{"compound": "α-cristobalite SiO2(101) with 4.9 single silanols per nm²", "system": "reaction O-Sn(NMe2)3* + H2O → O-Sn(NMe2)2(OH)* + HNMe2 (co-reactant's ligand exchange; following O-H* + Sn(NMe2)4 → O-Sn(NMe2)3* + HNMe2; the grafted Sn is bonded to one O of the surface), 1.63 nm² cell", "method": "transition-state theory on RPBE//r2SCAN+rVV10", "remark": "r2SCAN+rVV10 missed its lab check on barriers; a barrierless path may exist; a lower path may exist; the products lie above the transition state", "log10 of the reaction rate per free site in s⁻¹ from the gas at 1 Torr and 200 °C": -0.3, "log10 of the reaction rate per free site in s⁻¹ from the gas at 1 Torr and 300 °C": -0.1, "log10 of the reaction rate per free site in s⁻¹ from the gas at 1 Torr and 400 °C": 0.1, "log10 of the rate constant in s⁻¹ from the adsorbed state at 100 °C": 6.2, "log10 of the rate constant in s⁻¹ from the adsorbed state at 200 °C": 7.4, "log10 of the rate constant in s⁻¹ from the adsorbed state at 300 °C": 8.1}